Simulation summary

(001)-oriented Mo2 Si6 W1 surface in C222, 19.7 Å thick; PET-OMAD-S (machine-learned potential); surface energy 1.8 J/m2